First-principles data

| Formula | Symmetry | Theory | Mean distance from the V site to its 14 nearest neighbours [Å] |
|---|---|---|---|
| V5Al | C2/m | r2SCAN | 2.780 |